DFT results

r2SCAN+rVV10 predicts that 6-atom Mo cluster on clean Si(100), p(2×2) asymmetric-dimer reconstruction (remark: this method missed its lab check; reactions weren't searched for, so a lower one may exist) has a ΔE (surface-bond-breaking vs lowest-energy intact configuration) of -0.80 eV.